Computed values

| compound | space group | case | method | remark | result |
|---|---|---|---|---|---|
| MgH2Se2O8 | P21/c | (001) surface, ending in half a plane of Mg over O, from the bulk band edges | DFT-HSE06 | - | electron affinity 4.3 eV |
| monoclinic AgAs2O8Sr2 | C2/m | (010) facet, outermost layer half a plane of O, subsurface Sr2AgAs2O4, from the bulk band edges | DFT-HSE06 | - | VBM depth below vacuum 7.9 eV |
| trigonal Cd2SSe | P3m1 | V_S center | r2SCAN+rVV10 with HSE06 band edges | further charges may be stable | (+2/0) defect level above the top of the valence band 0.85 eV; (+2/0) defect level below the bottom of the conduction band 0.89 eV |
| orthorhombic Al8Au5La2Si2 | Cmmm | (170) facet, outermost layer AlSi, subsurface Al | DFT-r2SCAN | - | surface formation energy 1.2 J m-2 |